Simulation summary

Compound & Symmetry & Method & Remark & Sc₆AsS₅–Y₆AsS₅ mixing energy (C2/m endmembers as reference) [meV atom⁻¹] \\
\hline
Y₃Sc₃AsS₅ & Cm, monoclinic & mBEEF & doubtful: it includes the strain energy of another functional's geometry & 16.71 \\